First-principles data

With r2SCAN + spin-orbit coupling, we obtain for conduction electrons in Sb2SeS2 in C2/m, no. 12 (remark: The undoped crystal's own electrons and holes change the coefficient by 10 μV/K or more up to 10¹⁸ per cm³ at 900 K, and the second set's often at heavier doping and lower temperature too. Those values hang on the gap, and on giving electrons and holes the same relaxation time. r2SCAN usually makes a gap too narrow. HSE06 gives these bands a gap of 1.36 eV) a Seebeck coefficient S at T = 300 K and doping concentration 1e+18 cm⁻³ of -481 μV/K, a Seebeck coefficient S at T = 300 K and doping concentration 1e+19 cm⁻³ of -290 μV/K, a Seebeck coefficient S at T = 300 K and doping concentration 1e+20 cm⁻³ of -129 μV/K and a Seebeck coefficient S at T = 300 K and doping concentration 1e+21 cm⁻³ of -17 μV/K.
Calculations on conduction electrons in CuPS3 in P4_2/mnm, no. 136 with r2SCAN + spin-orbit coupling (remark: The undoped crystal's own electrons and holes change the coefficient by 10 μV/K or more up to 10¹⁸ per cm³ at 900 K, and the second set's often at heavier doping and lower temperature too. Those values hang on the gap, and on giving electrons and holes the same relaxation time. r2SCAN usually makes a gap too narrow. HSE06 gives these bands a gap of 2.23 eV) yield a Seebeck coefficient S at T = 300 K and doping concentration 1e+18 cm⁻³ of -673 μV/K, a Seebeck coefficient S at T = 300 K and doping concentration 1e+19 cm⁻³ of -475 μV/K, a Seebeck coefficient S at T = 300 K and doping concentration 1e+20 cm⁻³ of -280 μV/K and a Seebeck coefficient S at T = 300 K and doping concentration 1e+21 cm⁻³ of -101 μV/K.
With r2SCAN + spin-orbit coupling, we obtain for electrons in Cs(NH3)NH2 in Pnma a Seebeck coefficient S at T = 300 K and doping concentration 1e+18 cm⁻³ of -385 μV/K, a Seebeck coefficient S at T = 300 K and doping concentration 1e+19 cm⁻³ of -196 μV/K and a Seebeck coefficient S at T = 300 K and doping concentration 1e+20 cm⁻³ of -60 μV/K.
With r2SCAN + spin-orbit coupling, we obtain for holes in LaHfTaO6 in P-31c a Seebeck coefficient S at T = 300 K and doping concentration 1e+18 cm⁻³ of 699 μV/K, a Seebeck coefficient S at T = 300 K and doping concentration 1e+19 cm⁻³ of 501 μV/K, a Seebeck coefficient S at T = 300 K and doping concentration 1e+20 cm⁻³ of 305 μV/K and a Seebeck coefficient S at T = 300 K and doping concentration 1e+21 cm⁻³ of 121 μV/K.